Calculated properties

Calculations on In6Ga2Se5S3 (P3m1) (+3% uniaxial strain along [1-100]) with HSE06@PBE yield a calculated E_gap of 0.8 eV.